crystal & symmetry & system & theory & remark & formation energy [eV/atom] \\
\hline
Pt2Mo-type VNi2 & Immm & - & PET-OMat-S (machine-learned potential) & - & -0.2 \\
YNbO$_{4}$ & P2$_{1}$, no. 4 & - & DFT-PBEsol & - & -3.2 \\
Si$_{5}$C$_{3}$Ge$_{2}$ & C2, no. 5 & - & DFT-PBEsol & - & 0.1 \\
ZrTaS2Se2 & Pm & sheet, 1 layer & DFT (LDA) & doubtful: it includes the strain energy of another functional's geometry & -1.2 \\
Nb$_{2}$Cd$_{3}$Sb$_{4}$ & P-43m, no. 215 & - & LAK & doubtful: it includes the strain energy of another functional's geometry & 0.2 \\
AlNbAs2Br2 & Pm & - & MS2 & doubtful: it includes the strain energy of another functional's geometry & -0.4 \\
ZrSiC2 & R3m & - & rSCAN & doubtful: it includes the strain energy of another functional's geometry & -0.1 \\
ordered Hf$_{0.75}$Zr$_{0.25}$Se$_{2}$ & P2/m, no. 10 & 2D form, 1L nanosheet & PET-OMAD-S+D3(BJ) (machine-learned potential) & - & -1.1 \\
Te$_{3}$Se$_{5}$ & Pm-3m, no. 221 & - & DFT-PBEsol & - & 0.1 \\
ordered ZrS$_{0.5}$Se$_{1.5}$ & Cm, no. 8 & 2D form, 1L nanosheet & rev-vdW-DF2 & - & -1.4 \\
Mg$_{2}$HgZnTe$_{4}$ & R3m, no. 160 & - & PET-MAD-S 1.6 (machine-learned potential) & - & -0.7 \\
pilsenite (Bi$_{4}$Te$_{3}$) & - & - & SevenNet-l3i5 (machine-learned potential) & - & -0.2 \\